Simulation summary

NpPuB8 (Cmmm) by r2SCAN meta-GGA => density 9.18 g/cm³, energy above competing phases 1 meV/atom, cohesive energy 6.31 eV/atom, states at Fermi level 0.47 per eV per atom
ThIrH$_5$ (Pmc2$_1$) by r2SCAN meta-GGA => density 10.67 g/cm³, energy above competing phases 91 meV/atom, cohesive energy 3.92 eV/atom, states at Fermi level 0.01 per eV per atom
MgIr$_3$Sn$_6$ (I4/mmm) by r2SCAN meta-GGA => density 10.54 g/cm³, energy above competing phases -29 meV/atom, cohesive energy 4.61 eV/atom, states at Fermi level 0.20 per eV per atom
TlCuTe (P4/nmm) by r2SCAN+rVV10 => density 8.47 g/cm³, energy above competing phases 65 meV/atom, cohesive energy 3.15 eV/atom
Zr$_2$Mn$_3$Co$_3$Ir$_2$ (R$\bar{3}$m) by r2SCAN meta-GGA => density 10.34 g/cm³, cohesive energy 5.40 eV/atom, states at Fermi level 0.33 per eV per atom
BaBe$_2$N$_2$ (I4/mcm) by r2SCAN+rVV10 => density 4.57 g/cm³, energy above competing phases -108 meV/atom, cohesive energy 5.11 eV/atom
SmN (Fm$\bar{3}$m) by r2SCAN+rVV10 => density 8.53 g/cm³; vs expt.: density 8.5 g/cm³ (cubic, theoretical density)
MgSn(BO$_3$)$_2$ (R$\bar{3}$) by r2SCAN meta-GGA => density 4.52 g/cm³, energy above competing phases -30 meV/atom, cohesive energy 5.96 eV/atom
BrF$_5$ (Cmc2$_1$) by r2SCAN+rVV10 => density 3.39 g/cm³, energy above competing phases 6 meV/atom, cohesive energy 2.02 eV/atom; vs expt.: density 3.09 g/cm³ (212 K)
PbFCl-type LaOI by GGA-PBE => density 5.21 g/cm³, energy above competing phases -206 meV/atom, cohesive energy 5.68 eV/atom
AlP$_3$O$_9$ (P$\bar{6}$c2) by r2SCAN meta-GGA => density 2.59 g/cm³, energy above competing phases 22 meV/atom, cohesive energy 5.56 eV/atom; vs expt.: AlP3O9 (tetragonal): density 2.779 g/cm³ (298 K)
CsCuMgF$_6$ (Imma) by GGA-PBE => density 3.97 g/cm³, energy above competing phases 0 meV/atom, cohesive energy 3.88 eV/atom
MnFePt$_2$ (P4/mmm) by r2SCAN meta-GGA => density 14.55 g/cm³, energy above competing phases 15 meV/atom, cohesive energy 5.35 eV/atom, states at Fermi level 0.37 per eV per atom
CaPbTc$_2$O$_6$ (Pmn2$_1$) by r2SCAN meta-GGA => density 7.36 g/cm³, energy above competing phases 18 meV/atom, cohesive energy 5.40 eV/atom
Mn4Sb3Te (P-6m2) by r2SCAN meta-GGA => density 6.56 g/cm³, energy above competing phases 43 meV/atom, cohesive energy 3.13 eV/atom, states at Fermi level 0.37 per eV per atom
MnCoIrGe (F-43m) by r2SCAN meta-GGA => density 12.10 g/cm³, energy above competing phases -8 meV/atom, cohesive energy 5.09 eV/atom, states at Fermi level 0.25 per eV per atom
LiBaRhF$_6$ (F$\bar{4}$3m) by r2SCAN meta-GGA => density 4.72 g/cm³, cohesive energy 4.53 eV/atom
Zn$_3$CrTe$_4$ (I2$_1$3) by r2SCAN meta-GGA => density 5.42 g/cm³, energy above competing phases 78 meV/atom, cohesive energy 2.57 eV/atom, states at Fermi level 0.26 per eV per atom
KHTeO4 (C2/c) by r2SCAN meta-GGA => density 3.97 g/cm³, cohesive energy 3.75 eV/atom
Ba$_3$Al$_2$Ge$_2$ (Immm) by GGA-PBE => density 4.49 g/cm³, energy above competing phases -24 meV/atom, cohesive energy 3.35 eV/atom, states at Fermi level 0.43 per eV per atom
LiNbCo2H6 (Fm-3m) by r2SCAN meta-GGA => density 5.49 g/cm³, cohesive energy 3.22 eV/atom, states at Fermi level 0.42 per eV per atom
GaI (Cmcm) by r2SCAN meta-GGA => density 4.87 g/cm³, energy above competing phases 102 meV/atom, cohesive energy 2.35 eV/atom
Co$_2$Ge$_2$Si (P$\bar{3}$m1) by r2SCAN meta-GGA => density 7.53 g/cm³, cohesive energy 4.44 eV/atom, states at Fermi level 0.438 per eV per atom
AuMoO$_2$F$_4$ (P$\bar{1}$) by r2SCAN meta-GGA => density 5.63 g/cm³, energy above competing phases 80 meV/atom, cohesive energy 4.20 eV/atom
vacancy-ordered double perovskite K2PtBr6 (Fm-3m) by GGA-PBE => density 4.23 g/cm³, energy above competing phases -70 meV/atom, cohesive energy 2.73 eV/atom; vs expt.: density 4.66 g/cm³
Zn$_2$AuGaTe$_4$ (I$\bar{4}$2m) by r2SCAN+rVV10 => density 6.55 g/cm³, energy above competing phases 32 meV/atom, cohesive energy 2.90 eV/atom
SrSb$_2$O$_4$ (C2) by r2SCAN+rVV10 => density 5.22 g/cm³, energy above competing phases 145 meV/atom, cohesive energy 4.62 eV/atom
ordered Hg$_{1.5}$Zn$_{0.5}$TeCl$_2$ (P6$_3$mc) by r2SCAN+rVV10 => density 5.54 g/cm³, energy above competing phases 28 meV/atom, cohesive energy 2.20 eV/atom
AgO (I41/a) by GGA-PBE => density 7.27 g/cm³, energy above competing phases 36 meV/atom, cohesive energy 2.89 eV/atom; vs expt.: AgO (P21/c): density 7.483 g/cm³ (298 K)
CaBiO$_2$Br (P2$_1$/m) by r2SCAN+rVV10 => density 5.79 g/cm³, cohesive energy 4.51 eV/atom
HfRu$_3$B (P4/mbm) by r2SCAN meta-GGA => density 12.26 g/cm³, cohesive energy 6.82 eV/atom, states at Fermi level 0.30 per eV per atom
Ba(N3)Cl (P21/m) by r2SCAN+rVV10 => density 3.76 g/cm³, energy above competing phases 6 meV/atom, cohesive energy 4.73 eV/atom